{"formula": "SnTe3O8", "sg": "Ia-3", "xc": "derived from a search for surface states (r²SCAN)", "surface-to-bulk band gap ratio (semilocal DFT) [%]": 85}
{"formula": "ThCo", "sg": "P63/mmc", "xc": "r²SCAN+rVV10", "compression modulus [GPa]": 110}
{"formula": "SbAs3Te6", "sg": "P21/m", "xc": "r²SCAN+rVV10", "formation enthalpy [eV atom⁻¹]": -0.01}
{"formula": "CuMg2GaSe4", "sg": "I-42m", "case": "(110) surface", "xc": "r2SCAN meta-GGA", "surface energy [J m-2]": 0.47}